According to r2SCAN, the (101) surface plane of Bi4PdRh in P4/mmm (11.6 Å film) has a mean distance to the nearest neighbour of 2.859 Å, a distance between the film's outermost nuclei of 9.660 Å and a shortest distance between two atoms of 2.821 Å.
According to PBEsol, the (010) surface plane of CN2VZr2 in Imm2 (9.0 Å film) has a mean distance to the nearest neighbour of 2.116 Å, a distance between the film's outermost nuclei of 6.816 Å and a shortest distance between two atoms of 1.954 Å.
According to PBEsol, the (010) surface of AgInZrTe3 in P21/m (4.1 Å film) has a mean distance to the nearest neighbour of 2.753 Å, a distance between the film's outermost nuclei of 3.662 Å and a shortest distance between two atoms of 2.696 Å.
At the PBEsol level, the (010) surface plane of Co2Ge4Hf3 in C2/m (4.0 Å film) shows a mean distance to the nearest neighbour of 2.424 Å, a distance between the film's outermost nuclei of 2.554 Å and a shortest distance between two atoms of 2.325 Å.
At the r2SCAN level, the (010) surface plane of AgBa2Sr in Pnma (11.1 Å film) shows a mean distance to the nearest neighbour of 3.350 Å, a distance between the film's outermost nuclei of 9.493 Å and a shortest distance between two atoms of 3.332 Å.
According to r2SCAN, the (110) surface plane of CuMoO4 (copper molybdate) in Cmcm (9.6 Å film) has a mean distance to the nearest neighbour of 1.761 Å, a distance between the film's outermost nuclei of 8.023 Å and a shortest distance between two atoms of 1.736 Å.
According to r2SCAN, the (11-20) surface of SnGe3 in R-3 (5.2 Å film) has a mean distance to the nearest neighbour of 2.584 Å, a distance between the film's outermost nuclei of 4.638 Å and a shortest distance between two atoms of 2.458 Å.
At the r2SCAN level, the (110) surface plane of Ir5MoTi4 in P4/mmm (8.1 Å film) shows a mean distance to the nearest neighbour of 2.578 Å, a distance between the film's outermost nuclei of 6.737 Å and a shortest distance between two atoms of 2.444 Å.
According to r2SCAN, the (100) surface plane of MnPt2Sc in I4/mmm (4.1 Å film) has a mean distance to the nearest neighbour of 2.747 Å, a distance between the film's outermost nuclei of 2.303 Å and a shortest distance between two atoms of 2.738 Å.
At the r2SCAN level, the (100) surface of TaNb2Ge2 in P4/mbm (10.2 Å film) shows a mean distance to the nearest neighbour of 2.618 Å, a distance between the film's outermost nuclei of 8.957 Å and a shortest distance between two atoms of 2.558 Å.
According to r2SCAN, the (10-10) surface plane of Pd2PtSn3Y3 in P-62m (12.9 Å film) has a mean distance to the nearest neighbour of 2.823 Å, a distance between the film's outermost nuclei of 11.34 Å and a shortest distance between two atoms of 2.721 Å.
At the r2SCAN level, the (110) surface plane of RuTaTiW in P4mm (13.3 Å film) shows a mean distance to the nearest neighbour of 2.672 Å, a distance between the film's outermost nuclei of 11.10 Å and a shortest distance between two atoms of 2.592 Å.